First-principles data

CoNi2H (P-3m1), double counting: fixed, kelvin: 600 / r2SCAN+DMFT at 600 K with a fixed double counting, paramagnetic / energy gap from paramagnetic DMFT 0.0 eV
tetragonal NiCu2N (P4/mmm), double counting: fixed, kelvin: 600 / r2SCAN+DMFT at 600 K with a fixed double counting, paramagnetic / energy gap from paramagnetic DMFT 0.0 eV
Y3Co (Pnma), double counting: fixed, kelvin: 600 / r2SCAN+DMFT at 600 K with a fixed double counting, paramagnetic / energy gap from paramagnetic DMFT 0.0 eV / mass enhancement m*/m from DFT+DMFT 1.05 / coefficient of the T-linear electronic heat capacity per formula unit in DMFT 11.1 mJ/(mol K²) / max. long-lived local moment m_z (DMFT, PM phase) 0.09 Bohr magnetons / maximum instantaneous local moment along a single axis (DMFT) 1.38 Bohr magnetons; vs observed: Y3Co (Pnma): band gap 0 eV (a metal, no gap)
Hf15TiO9N15 (R3), double counting: following, kelvin: 600 / r2SCAN+DMFT at 600 K, paramagnetic / energy gap from paramagnetic DMFT 1.4 eV / max. long-lived local moment m_z (DMFT, PM phase) 0.96 Bohr magnetons / maximum instantaneous local moment along a single axis (DMFT) 1.30 Bohr magnetons
orthorhombic Co4IrPt4 (Cmcm), double counting: fixed, kelvin: 600 / r2SCAN+DMFT at 600 K with a fixed double counting, paramagnetic / energy gap from paramagnetic DMFT 0.0 eV
kagome Fe3Sn2 (R-3m), double counting: fixed, kelvin: 600 / r2SCAN+DMFT at 600 K with a fixed double counting, paramagnetic / energy gap from paramagnetic DMFT 0.0 eV / max. long-lived local moment m_z (DMFT, PM phase) 1.63 Bohr magnetons / maximum instantaneous local moment along a single axis (DMFT) 2.26 Bohr magnetons
rhombohedral CrB6O12 (R-3), double counting: following, kelvin: 600 / r2SCAN+DMFT at 600 K, paramagnetic / energy gap from paramagnetic DMFT 1.6 eV / max. long-lived local moment m_z (DMFT, PM phase) 0.08 Bohr magnetons / maximum instantaneous local moment along a single axis (DMFT) 1.70 Bohr magnetons
orthorhombic TiFeSi2 (Pbam), double counting: fixed, kelvin: 600 / r2SCAN+DMFT at 600 K with a fixed double counting, paramagnetic / energy gap from paramagnetic DMFT 0.0 eV / mass enhancement m*/m from DFT+DMFT 1.30 / coefficient of the T-linear electronic heat capacity per formula unit in DMFT 8.1 mJ/(mol K²) / max. long-lived local moment m_z (DMFT, PM phase) 0.30 Bohr magnetons / maximum instantaneous local moment along a single axis (DMFT) 1.67 Bohr magnetons
orthorhombic YCo2Al (Pmma), double counting: fixed, kelvin: 600 / r2SCAN+DMFT at 600 K with a fixed double counting, paramagnetic / energy gap from paramagnetic DMFT 0.0 eV
hexagonal Mn3Fe3Si2P (P-62m), double counting: fixed, kelvin: 600 / r2SCAN+DMFT at 600 K with a fixed double counting, paramagnetic / energy gap from paramagnetic DMFT 0.0 eV / max. long-lived local moment m_z (DMFT, PM phase) 2.46 Bohr magnetons / maximum instantaneous local moment along a single axis (DMFT) 2.88 Bohr magnetons
orthorhombic MnNi2Pt3 (Cmmm), double counting: fixed, kelvin: 600 / r2SCAN+DMFT at 600 K with a fixed double counting, paramagnetic / energy gap from paramagnetic DMFT 0.0 eV / max. long-lived local moment m_z (DMFT, PM phase) 3.80 Bohr magnetons / maximum instantaneous local moment along a single axis (DMFT) 3.91 Bohr magnetons
tetragonal Fe18CoGa4Te4 (P4/mmm), double counting: fixed, kelvin: 600 / r2SCAN+DMFT at 600 K with a fixed double counting, paramagnetic / energy gap from paramagnetic DMFT 0.0 eV / max. long-lived local moment m_z (DMFT, PM phase) 2.03 Bohr magnetons / maximum instantaneous local moment along a single axis (DMFT) 2.46 Bohr magnetons
tetragonal Zr2FeCo5B2 (P4/mbm), double counting: fixed, kelvin: 600 / r2SCAN+DMFT at 600 K with a fixed double counting, paramagnetic / energy gap from paramagnetic DMFT 0.0 eV / max. long-lived local moment m_z (DMFT, PM phase) 2.58 Bohr magnetons / maximum instantaneous local moment along a single axis (DMFT) 2.80 Bohr magnetons
L12 TaCo3, double counting: fixed, kelvin: 600 / r2SCAN+DMFT at 600 K with a fixed double counting, paramagnetic / energy gap from paramagnetic DMFT 0.0 eV / mass enhancement m*/m from DFT+DMFT 1.41
orthorhombic Mn3AlB4 (Pmmm), double counting: fixed, kelvin: 600 / r2SCAN+DMFT at 600 K with a fixed double counting, paramagnetic / energy gap from paramagnetic DMFT 0.0 eV
tetragonal TiTaFe4Al2 (P4/mmm), double counting: fixed, kelvin: 600 / r2SCAN+DMFT at 600 K with a fixed double counting, paramagnetic / energy gap from paramagnetic DMFT 0.0 eV / mass enhancement m*/m from DFT+DMFT 1.34 / coefficient of the T-linear electronic heat capacity per formula unit in DMFT 27.8 mJ/(mol K²) / max. long-lived local moment m_z (DMFT, PM phase) 0.23 Bohr magnetons / maximum instantaneous local moment along a single axis (DMFT) 1.60 Bohr magnetons